DFT results

r²SCAN run on WPdSrO6 in P312, No. 149, T/K = 600 finished: phonon thermal conductivity (κph) = 2.4 W m-1 K-1, lattice thermal conductivity κl in the absence of isotopic disorder = 2.4 W m-1 K-1, phonon thermal conductivity κph in grains of size 100 nm = 2.0 W m-1 K-1, phonon thermal diffusivity Dph = 0.87 mm²/s, CV/V = 2.73 MJ/(m³ K), heat-capacity-weighted anharmonic linewidth-to-frequency ratio in percent = 3.4
PBEsol+U run on spinel manganese gallate finished: position of the strongest infrared absorption band = 376 cm-1, IIR of the strongest band = 2664 km/mol, sum of IR intensities = 4348 km/mol, wavenumber of the highest-lying longitudinal polar phonon = 639 cm-1